Computed values

## amorphous Si3N4 with 4.3 NH2 and 4.3 NH per nm², reaction N-H* + MoO2Cl2 → N-MoO2Cl* + HCl at a full inhibitor layer of CF3COOH (bound by CF3COOH + NH2* → C2O2F3* + NH3; 3.4 per nm²), 1.16 nm² cell
r2SCAN+rVV10 results
remark: one patch of a glass that a learned potential made; the slab has a lower form
Bader charge on the reacting N atom in the transition state: -2.01 e
Bader charge on the reacting H atom in the transition state: 0.40 e
Bader charge on the reacting Mo atom in the transition state: 2.51 e
Bader charge on the reacting Cl atom in the transition state: -0.45 e